DFT results

According to r2SCAN, Ru2Ni3AlSi4 (Cmmm) has a heat of formation of -0.50 eV/atom.
According to r2SCAN, YScCu2O4 (P-3m1) has a heat of formation of -2.56 eV/atom.
According to r2SCAN, Li2Cu2In8As3PS8 (Pm) has a heat of formation of -0.70 eV/atom.
At the r²SCAN+rVV10 level, CuCo2As2O8 (P-1) shows a heat of formation of -1.27 eV/atom.